Calculated properties

Q: What does PBEsol give for Li2BaMgAsPO8 (P3)?
A: The enthalpy of formation is -2.4 eV/atom.

Q: What does PBEsol give for AlBN2 (P3m1, trigonal)?
A: The cell length a is 2.853 angstrom, the c lattice constant is 4.675 angstrom, the theoretical density is 3.316 g/cm3, the average nearest-neighbor distance ⟨d_NN⟩ is 1.641 angstrom and the shortest nearest-neighbor distance is 1.516 angstrom.

Q: What does r2SCAN give for C3Cd2MgN6 (C2/m, monoclinic)?
A: The cell length a is 5.984 angstrom, the unit-cell parameter b is 10.36 angstrom, the c lattice constant is 5.201 angstrom, the theoretical density is 4.110 g/cm3, the average nearest-neighbor distance ⟨d_NN⟩ is 1.501 angstrom and the β angle of the conventional unit cell is 112.3 °.

Q: What does PBE+D3(BJ) give for the (0001) surface of rhombohedral Sb (R-3m) (3.7 Å film)?
A: The electron affinity (EA) is 4.1 eV.

Q: What does PBEsol give for a sheet of Sn4S4TeSe3?
A: The calculated band-gap energy is 0.4 eV.

Q: What does PBE give for a neutral missing cobalt atom (VCo) in fluorite-type CoSi2 (24 atoms per supercell)?
A: The near-Fermi-level density of states (DOS, window half-width ≈ 0.4 eV) is 0.341 states/eV per atom.

Task: estimate the PBEsol result for Hf2N5Ti2Zr (C2/m, monoclinic).
Answer: enthalpy of formation -1.9 eV/atom

Q: What does PBE give for Al4MoRu (Cmmm, orthorhombic)?
A: The enthalpy of formation is -0.3 eV/atom.